Computed values

With DFT-LDA, we obtain for monoclinic Ge3 N8 Si2 Sn1 (space group Pm, no. 6) ((001) in-plane biaxial strain of +0.5%) a longest Si–neighbour distance in the first coordination sphere of 1.819 Å and a strain perpendicular to the (001) plane of -0.316 %.

Calculations on monoclinic O3 Si1 Zn1 (space group Cm, no. 8) (ε_[001] = +2%, uniaxial) with DFT (PBEsol) yield a longest Si–neighbour distance in the first coordination sphere of 1.872 Å and an average strain perpendicular to the loading direction of -0.829 %.

With DFT (PBEsol), we obtain for orthorhombic Hf2 Nb1 Si4 Ti1 (space group Pmmm, no. 47) ((100) in-plane biaxial strain of +1.6%) a longest Si–neighbour distance in the first coordination sphere of 3.061 Å and a strain perpendicular to the (100) plane of -1.400 %.

With r2SCAN meta-GGA, we obtain for orthorhombic Ge1 Si1 Ta1 Ti1 (space group Pmm2, no. 25) (ε_[010] = +2%, uniaxial) a longest Si–neighbour distance in the first coordination sphere of 2.711 Å and an average strain perpendicular to the loading direction of -0.687 %.

With r2SCAN meta-GGA, we obtain for monoclinic C3 Si5 (space group Cm, no. 8) ((001) in-plane biaxial strain of -1.6%) a longest Si–neighbour distance in the first coordination sphere of 2.264 Å and a strain perpendicular to the (001) plane of 1.097 %.

With r2SCAN meta-GGA, we obtain for orthorhombic Mo3 Si8 W1 (space group Immm, no. 71) ((010) in-plane biaxial strain of +1%) a longest Si–neighbour distance in the first coordination sphere of 2.651 Å and a strain perpendicular to the (010) plane of -0.329 %.

With DFT (PBEsol), we obtain for monoclinic O6 Si2 Ti1 (space group C2, no. 5) ((001) in-plane biaxial strain of +0.8%) a longest Si–neighbour distance in the first coordination sphere of 1.631 Å and a strain perpendicular to the (001) plane of -0.154 %.

With r2SCAN meta-GGA, we obtain for orthorhombic Co4 Ni1 Si10 (space group Immm, no. 71) (under an applied pressure of 8 GPa) a longest Si–neighbour distance in the first coordination sphere of 2.648 Å and a relative volume variation of -3.693 %.

Calculations on monoclinic Ge6 Si5 Sn1 (space group Pm, no. 6) (ε_[100] = -1.6%, uniaxial) with r2SCAN meta-GGA yield a longest Si–neighbour distance in the first coordination sphere of 2.436 Å and an average strain perpendicular to the loading direction of 0.318 %.

Calculations on TaTi3Si3Ge (space group Pmm2) (+1.2% biaxial strain in the (001) plane) with DFT (PBEsol) yield a longest Si–neighbour distance in the first coordination sphere of 2.961 Å and a strain perpendicular to the (001) plane of -1.201 %.

With DFT (PBEsol), we obtain for orthorhombic Ge1 Pd2 Si1 (space group Pmn2₁, no. 31) (ε_[001] = +0.75%, uniaxial) a longest Si–neighbour distance in the first coordination sphere of 2.850 Å and an average strain perpendicular to the loading direction of -0.311 %.

With DFT (PBE), we obtain for orthorhombic Sr₂Si ((010) in-plane biaxial strain of -0.75%) a longest Si–neighbour distance in the first coordination sphere of 3.835 Å and a strain perpendicular to the (010) plane of 0.545 %.

Calculations on orthorhombic Ge1 Si9 W5 (space group Fmm2, no. 42) ((001) in-plane biaxial strain of -2%) with DFT (PBE) yield a longest Si–neighbour distance in the first coordination sphere of 2.691 Å and a strain perpendicular to the (001) plane of 0.819 %.

With DFT (PBE), we obtain for orthorhombic tridymite (SiO₂) (space group C222₁, no. 20) ((001) in-plane biaxial strain of +1%) a longest Si–neighbour distance in the first coordination sphere of 1.626 Å and a strain perpendicular to the (001) plane of -0.007 %.

With r2SCAN meta-GGA, we obtain for orthorhombic Pt2 Si3 V1 (space group Pmc2₁, no. 26) ((001) in-plane biaxial strain of +2%) a longest Si–neighbour distance in the first coordination sphere of 3.035 Å and a strain perpendicular to the (001) plane of -1.201 %.

Calculations on open-framework Si (Si24) with DFT (PBEsol) yield a longest Si–neighbour distance in the first coordination sphere of 2.375 Å.

Calculations on monoclinic Hf1 Si4 Ti2 W1 (space group Pm, no. 6) (ε_[010] = +1%, uniaxial) with DFT (PBEsol) yield a longest Si–neighbour distance in the first coordination sphere of 2.801 Å and an average strain perpendicular to the loading direction of -0.335 %.

Calculations on monoclinic O6 Si2 Sn1 (space group C2, no. 5) ((001) in-plane biaxial strain of -1.5%) with DFT (PBEsol) yield a longest Si–neighbour distance in the first coordination sphere of 1.639 Å and a strain perpendicular to the (001) plane of 0.612 %.

Calculations on ZrTiGe2Si2 (space group C2) (+1% biaxial strain in the (001) plane) with r2SCAN meta-GGA yield a longest Si–neighbour distance in the first coordination sphere of 3.386 Å and a strain perpendicular to the (001) plane of -0.376 %.

With DFT (PBE), we obtain for Ti7NiSi8 (space group Cm) (-1.5% biaxial strain in the (001) plane) a longest Si–neighbour distance in the first coordination sphere of 3.110 Å and a strain perpendicular to the (001) plane of 1.976 %.

With DFT (PBE), we obtain for monoclinic Al1 In1 Na2 O12 Si4 (space group C2, no. 5) ((001) in-plane biaxial strain of +1.2%) a longest Si–neighbour distance in the first coordination sphere of 1.672 Å and a strain perpendicular to the (001) plane of -0.569 %.

Calculations on NiSi (space group Pmmn) (+1% uniaxial strain along [010]) with DFT (PBEsol) yield a longest Si–neighbour distance in the first coordination sphere of 2.371 Å.

With DFT (PBEsol), we obtain for Co3Ni2Si10 (space group C2/m) (+1% uniaxial strain along [001]) a longest Si–neighbour distance in the first coordination sphere of 2.685 Å and an average strain perpendicular to the loading direction of -0.242 %.

With DFT (PBE), we obtain for monoclinic Co1 Ni3 Si4 (space group Pm, no. 6) (under an applied pressure of 8 GPa) a longest Si–neighbour distance in the first coordination sphere of 2.626 Å and a relative volume variation of -4.200 %.